Within r²SCAN, Cu diffusion along the (11-23)[1-100] symmetric tilt grain boundary in hcp Ru (remark: this method missed its lab check) is found to have a segregation energy from its most stable site in bulk Ru (negative if bound) of -0.68 eV.